DFT results

* MoO<sub>3</sub>-II (P2<sub>1</sub>/m): DD-r2SCANH calculated largest energy gap near the Fermi level 3.855 eV, calculated energy gap between occupied and unoccupied states 3.855 eV [measured: MoO3 (Pnma): band gap = 2.9 eV (crystalline)]
* KScSe<sub>2</sub> (R-3m), neutral Se self-interstitial, 28-atom simulation cell: RS-DDH calculated largest energy gap near the Fermi level 2.829 eV, calculated energy gap between occupied and unoccupied states 2.829 eV
* ordered HfS<sub>0.75</sub>Se<sub>1.25</sub> (Pm), neutral missing Se atom (site 2 of 5), 24-atom simulation cell: HSE06+D3(BJ) (remark: doubtful: the moment doesn't fit the electron count, so bands are partly filled on this k-mesh) calculated largest energy gap near the Fermi level 0.439 eV, calculated energy gap between occupied and unoccupied states 0.000 eV, net μ<sub>spin</sub> per cell 1.5 μB, maximum local spin moment 0.207 μB
* Sr<sub>7</sub>H<sub>12</sub>Br<sub>2</sub> (P-6): r2SCAN0 calculated largest energy gap near the Fermi level 5.858 eV, calculated energy gap between occupied and unoccupied states 5.858 eV
* In<sub>3</sub>GaAl<sub>3</sub>As<sub>7</sub> (Imm2), neutral missing Al atom (site 2 of 3), 28-atom simulation cell: HSE calculated largest energy gap near the Fermi level 0.700 eV, calculated energy gap between occupied and unoccupied states 0.000 eV
* Tl<sub>2</sub>PbZrS<sub>4</sub> (C2/c), neutral Li interstitial defect, 32-atom simulation cell: HSE calculated largest energy gap near the Fermi level 1.394 eV, calculated energy gap between occupied and unoccupied states 0.000 eV
* GdVO<sub>4</sub> (I4<sub>1</sub>/amd): HSE calculated largest energy gap near the Fermi level 4.463 eV, calculated energy gap between occupied and unoccupied states 4.463 eV, maximum local spin moment 6.843 μB
* rutile TiO2 (P42/mnm), Ni substituting for Ti, 1 in 16: GFN1-xTB (tight binding) (remark: doubtful) calculated largest energy gap near the Fermi level 1.195 eV [measured: undoped TiO2 (rutile, P42/mnm): band gap = 3.1 eV]
* In<sub>2</sub>GaAl<sub>3</sub>As<sub>6</sub> (P1): HSE calculated largest energy gap near the Fermi level 1.493 eV, calculated energy gap between occupied and unoccupied states 1.493 eV
* MgZn<sub>2</sub>Te<sub>3</sub> (Cmc2<sub>1</sub>), neutral missing Zn atom (site 1 of 2), 24-atom simulation cell: r2SCAN+rVV10 (remark: doubtful: the moment doesn't fit the electron count, so bands are partly filled on this k-mesh) calculated largest energy gap near the Fermi level 1.764 eV, calculated energy gap between occupied and unoccupied states 0.000 eV
* ordered In<sub>0.75</sub>Al<sub>0.25</sub>P<sub>0.5</sub>As<sub>0.5</sub> (P3m1): HSE calculated largest energy gap near the Fermi level 1.171 eV, calculated energy gap between occupied and unoccupied states 1.171 eV
* Cs2Cu2ZrTe4 (C222), Sc substituting for Zr, 1 in 4: BEEF-vdW calculated largest energy gap near the Fermi level 1.439 eV, calculated energy gap between occupied and unoccupied states 0.000 eV
* SrCaSn2O6 (Pmn21), N substituting for O (site 4 of 4), 1 in 24: HSEsol calculated largest energy gap near the Fermi level 2.304 eV, calculated energy gap between occupied and unoccupied states 2.304 eV, net μ<sub>spin</sub> per cell 1 μB, maximum local spin moment 0.742 μB
* RbInAs (C2/m), In-site Pb, site fraction 1/12: HSE calculated largest energy gap near the Fermi level 0.393 eV, calculated energy gap between occupied and unoccupied states 0.000 eV
* LiLa<sub>2</sub>FeO<sub>6</sub> (R-3), Li-site Pd, site fraction 1/4: HSE03 (remark: not the ground state) calculated largest energy gap near the Fermi level 2.134 eV, calculated energy gap between occupied and unoccupied states 2.134 eV, net μ<sub>spin</sub> per cell 15 μB, maximum local spin moment 3.348 μB
* Al<sub>3</sub>PAsSb (C222), As-site N, 8.33% N doping: HSE calculated largest energy gap near the Fermi level 1.418 eV, calculated energy gap between occupied and unoccupied states 1.418 eV